First-principles data

formula & symmetry & system & theory & remark & result & experiment \\
\hline
gas-phase reaction In(NHMe)3 → InH(NHMe)2 + HN=CH2 & - & - & ωB97M(2)//PBE0-D3(BJ) & not checked against measurements & single-step enthalpy barrier at 298 K 168.4 kJ/mol & - \\
InGaZnO$_{4}$ in a low-density amorphous state at 5.24 g/cm³ & - & Zn atom (neighbours O at 1.93, 1.93, 1.95 and 2.17 Å; nearest metal Ga at 2.85 Å; 2.53 Å from the defect) at interstitial H (charge +1; as a hydroxyl; nearest metals Ga at 2.5 Å, Zn at 2.5 Å, Zn at 2.9 Å, In at 3.1 Å and In at 3.4 Å) & r2SCAN ΔSCF & not checked against measurements; a learned potential made the glass; without the cell's charged background, about 0.2 eV higher per unit of positive charge & core-electron binding energy shift ΔCEBE of Zn 2p from the Zn mean in the defect-free film 0.57 eV & - \\
amorphous In2O3 & - & O atom (neighbours In at 2.04 Å (which has 4 O), In at 2.09 Å (5 O), In at 2.14 Å (4 O)), defect-free, quenched sample 3, 1 eV broadening, energy scale calibrated to ZnO's measured peak & r2SCAN with half a core hole & not checked against measurements; a learned potential made the glass & O K-edge σ$_{abs}$ at peak 1 of 5 0.88 Mb; oxygen K-edge photoabsorption cross section at peak 2 of 5 0.94 Mb; σ$_{abs}$ at the 3rd of 5 O K-edge peaks 1.02 Mb; oxygen K-edge X-ray absorption cross section at peak 4 of 5 0.79 Mb; oxygen K-edge X-ray absorption cross section at peak 5 of 5 0.40 Mb & - \\
tetragonal GeSi$_{3}$ & P$\bar{4}$m2, #115 & point defect Sb$_{Si}$, ordered alloy, 2g site coordinated by 2 Si and 2 Ge, mean distance 2.38 Å & DD-RSH-CAM & a further charge may be stable; this method missed its lab check & maximum stable charge state 1 e; minimum stable charge q$_{min}$ 0.00 e & - \\
cubic CoSi(100) slab & P2$_{1}$3, #198 & outer planes as cut: Co/Si/CoSi/Co at depths of 0.0/0.1/0.9/2.2 Å & rev-vdW-DF2 & not checked against measurements & WF 4.79 eV & CoSi (P213): work function 4.87 eV (polycrystal) \\
gaseous CoF2(NH2)⁺ & - & sextet, cation of: amidodifluorocobalt & ωB97M-V//ωB97X-D3(BJ) & the quartet is spin-contaminated, so the true gap may differ much; a ground state's spin is unsure & electronic energy of the S = 3/2 state relative to the S = 5/2 state 0.11 eV & - \\
the gas-phase dissociative electron attachment e⁻ + LaCl2Br → LaCl2 + Br⁻ & - & - & PBE0-D3(BJ)//ωB97X-D3(BJ) & not checked against measurements & thermodynamic threshold (T = 0 K) 1.36 eV & - \\
substitutional nitrogen impurity (N_O) in an amorphous oxide of Ga and Zn in the atomic ratio 2:1 & - & O site, first coordination shell in the undefected structure: 2 Ga (1.82, 1.84 Å) + 1 Zn (1.95 Å) & r²SCAN & a learned potential made the glass; not checked against measurements, and a related check on crystals missed; a single hole may be bound too weakly; one site in one model & (0/+1) charge transition level below the CBM 1.39 eV; (−1/0) charge transition level below the CBM 0.69 eV; (0/+1) charge transition level above the VBM 0.65 eV; (−1/0) charge transition level above the VBM 1.35 eV & - \\
the reaction CH3C(CH)OH* → CH3C(C)OH* + H* on Ir(211) & - & - & optB88-vdW//rev-vdW-DF2 & the same calculation in rev-vdW-DF2 missed its lab check & reaction barrier measured from the adsorbed reactant 0.84 eV & - \\
regular network O atom close to the interface of amorphous HfO$_{2}$ on amorphous InGa$_{3}$Zn$_{2}$O$_{8}$ & - & 2.0 Å into the amorphous HfO2 from interface 1, total charge +1, reaction: O-H → H on another O, sought towards the channel's middle & r²SCAN & one path at one site in one model; the reactants have a lower arrangement; the products have a lower arrangement; not checked against measurements & E$_{FS}$ − E$_{IS}$ -0.53 eV & - \\
short-circuited Ru(0001)/Hf$_{0.5}$Zr$_{0.5}$O$_{2}$(111)/Ru(0001) capacitor with a polar Pca2_1 film & - & 6 cation planes thick, ordered alloy, hcp Ru strained to fit the film, abrupt single-domain model, polarization counted from cubic fluorite, with 1/2 O removed for each outermost cation at its top interface, polarized toward the top interface & LDA on r2SCAN+rVV10 geometries & not checked against measurements; includes any change in the interface's reconstruction & uncorrected ΔE$_{red}$ (stoichiometric → reduced interface, vs. O$_{2}$ at 0 K) 3.95 eV per O removed & - \\
bare C54 TiSi$_{2}$(001) surface & - & reaction Hf(NMe2)4 → Hf(NMe2)3* + NMe2* (Hf(NMe2)4 = tetrakis(dimethylamido)hafnium) at a full inhibitor layer of trimethoxy(propyl)silane (bound by Si(nPr)(OMe)3 → SiC5H13O2* + CH3O*; 1.3 per nm²), less one molecule per cell,, supercell area 1.57 nm², p$_{gas}$ = 10 Pa & transition-state theory on r2SCAN+rVV10 & not checked against measurements; the product can fall back, so it assumes a further step that takes 1 s; the slab has a lower form; with estimated vibrations & common logarithm of the net per-site reaction rate in s⁻¹ at 150 °C, competition from other reactions ignored -2.5; common logarithm of the net per-site reaction rate in s⁻¹ at 250 °C, competition from other reactions ignored -1.7; common logarithm of the net per-site reaction rate in s⁻¹ at 350 °C, competition from other reactions ignored -1.2 & - \\